DFT results

Calculations on AgCuZr in P4/nmm with PBEsol yield a lowest ω_opt(Γ) (< 0 if imaginary) of 82.64 cm⁻¹, a phonon-induced electrical resistivity parallel to the basal plane at 300 K of 24.14 uOhm cm, a c-axis resistivity due to electron-phonon scattering at 300 K of 26.62 uOhm cm, an electron-phonon interaction constant lambda of 0.374 and a 300 K electron mean free path of 6.773 nm.
Calculations on InGa2BP4 in R3m (+1% biaxial strain in the (0001) plane) with PET-OMat-S (machine-learned potential) yield a lowest ω_opt(Γ) (< 0 if imaginary) of 49.93 cm⁻¹.
Calculations on InZn2AgSe4 in I-42m (-1.5% biaxial strain in the (001) plane) with PET-OMat-S+D3(BJ) (machine-learned potential) yield a lowest ω_opt(Γ) (< 0 if imaginary) of 35.88 cm⁻¹.
Calculations on Zn2SiO4-V in Imma with r²SCAN yield a lowest ω_opt(Γ) (< 0 if imaginary) of 84.37 cm⁻¹, a direction-averaged optical dielectric constant of 3.616 and a long-wavelength index of refraction (isotropic average) of 1.902. Experiment gives it a refractive index of 1.77 (beta (modified spinel), at 589 nm, greatest principal value).
Calculations on In4PBi3 in P-43m with r²SCAN yield a lowest ω_opt(Γ) (< 0 if imaginary) of 29.25 cm⁻¹.
With PBEsol, we obtain for hexagonal SnFe3 (+2.4% biaxial strain in the (0001) plane) a lowest ω_opt(Γ) (< 0 if imaginary) of 102.0 cm⁻¹.
With PET-OMat-S (machine-learned potential), we obtain for Ga5P3Sb2 in R3m (+2% biaxial strain in the (11-20) plane) a lowest ω_opt(Γ) (< 0 if imaginary) of 36.00 cm⁻¹.
Calculations on AlMo3Zr2 in R-3m with SevenNet-0 (machine-learned potential) yield a lowest ω_opt(Γ) (< 0 if imaginary) of 82.61 cm⁻¹.
Calculations on BiHBr2 in P63/mmc (on the lattice of YHBr2) with HSE06+D3 yield a lowest ω_opt(Γ) (< 0 if imaginary) of -66.88 cm⁻¹.
Calculations on InNaS2 in R3m with PBEsol yield a lowest ω_opt(Γ) (< 0 if imaginary) of 106.1 cm⁻¹, a direction-averaged optical dielectric constant of 6.000 and a long-wavelength index of refraction (isotropic average) of 2.450.
With PBEsol, we obtain for B2PAs in P-4m2 (at 4 GPa) a lowest ω_opt(Γ) (< 0 if imaginary) of 244.0 cm⁻¹.
Calculations on MgZnBaTe3 in Cmcm with PET-MAD-S 1.6 (machine-learned potential) yield a lowest ω_opt(Γ) (< 0 if imaginary) of -58.90 cm⁻¹.
With rVV10, we obtain for CdCuI3 in C2/m a lowest ω_opt(Γ) (< 0 if imaginary) of 26.09 cm⁻¹.
Calculations on Al3Cu2Ir in P-3m1 with HSE06 yield a lowest ω_opt(Γ) (< 0 if imaginary) of 106.0 cm⁻¹.
Calculations on MgRhNiIn in F-43m with r²SCAN yield a lowest ω_opt(Γ) (< 0 if imaginary) of 149.4 cm⁻¹.
Calculations on TiZrSnS6 in Cm (-0.8% biaxial strain in the (001) plane) with r2SCAN+D3(BJ) yield a lowest ω_opt(Γ) (< 0 if imaginary) of 38.12 cm⁻¹.
With PBEsol, we obtain for Cu2GeSSe2 in Cmc21 (+1.2% biaxial strain in the (010) plane) a lowest ω_opt(Γ) (< 0 if imaginary) of 52.65 cm⁻¹.
Calculations on In2PAs in R3m (+3% biaxial strain in the (0001) plane) with r²SCAN yield a lowest ω_opt(Γ) (< 0 if imaginary) of 39.82 cm⁻¹.
Calculations on BS in Fmm2 with LDA yield a lowest ω_opt(Γ) (< 0 if imaginary) of 193.7 cm⁻¹.
With PBEsol, we obtain for HgCd3Mg2Se6 in P3m1 a lowest ω_opt(Γ) (< 0 if imaginary) of 18.13 cm⁻¹, an orientation-averaged phonon thermal conductivity at 300 K of 2.457 W/mK, a κL (⊥ c, 300 K) of 2.971 W/mK and a Tr(κL)/3 at 300 K with zero isotopic mass variance of 2.504 W/mK.
Calculations on PdRb2OSe in Imm2 (+1.8% shear strain between [010] and [001]) with r²SCAN yield a lowest ω_opt(Γ) (< 0 if imaginary) of 50.45 cm⁻¹.
Calculations on VLiBeO4 in I-4 with SevenNet-l3i5 (machine-learned potential) yield a lowest ω_opt(Γ) (< 0 if imaginary) of 200.8 cm⁻¹.
Calculations on CsAsH2 in Cm with PBEsol yield a lowest ω_opt(Γ) (< 0 if imaginary) of -129.5 cm⁻¹, a direction-averaged optical dielectric constant of 4.252 and a long-wavelength index of refraction (isotropic average) of 2.062.
With HSE06, we obtain for ScCaSb in P4/nmm a lowest ω_opt(Γ) (< 0 if imaginary) of 84.36 cm⁻¹.
With HSE06, we obtain for FeInSrF6 in P3m1 a lowest ω_opt(Γ) (< 0 if imaginary) of -102.5 cm⁻¹.
Calculations on Al5P2As3 in C2 with SevenNet-0 (machine-learned potential) yield a lowest ω_opt(Γ) (< 0 if imaginary) of 120.1 cm⁻¹.
Calculations on ZrSr6O8 in Fm-3m with rigid-ion Morse (force field) yield a lowest ω_opt(Γ) (< 0 if imaginary) of 76.67 cm⁻¹.
With MACE-MPA-0 (machine-learned potential), we obtain for CaTaO3 in R3c a lowest ω_opt(Γ) (< 0 if imaginary) of 126.0 cm⁻¹.
With PBEsol, we obtain for GaAl4P5 in I-4 a lowest ω_opt(Γ) (< 0 if imaginary) of 132.2 cm⁻¹, a direction-averaged optical dielectric constant of 8.738, an orientation-averaged phonon thermal conductivity at 300 K of 36.23 W/mK, a κL (⊥ c, 300 K) of 36.63 W/mK, a κph ∥ c at 300 K of 35.45 W/mK and a Tr(κL)/3 at 300 K with zero isotopic mass variance of 36.93 W/mK.
Calculations on Co2YP2 in I4/mmm (-1.6% biaxial strain in the (100) plane) with SevenNet-l3i5 (machine-learned potential) yield a lowest ω_opt(Γ) (< 0 if imaginary) of 156.2 cm⁻¹.
Calculations on Zr3GeO8 in I-42m (+1% biaxial strain in the (110) plane) with PBEsol yield a lowest ω_opt(Γ) (< 0 if imaginary) of 124.2 cm⁻¹, a direction-averaged optical dielectric constant of 5.253 and a long-wavelength index of refraction (isotropic average) of 2.292.
Calculations on MgCa4Te5 in Immm (-1% biaxial strain in the (001) plane) with PBEsol yield a lowest ω_opt(Γ) (< 0 if imaginary) of 52.61 cm⁻¹, a direction-averaged optical dielectric constant of 7.293 and a long-wavelength index of refraction (isotropic average) of 2.701.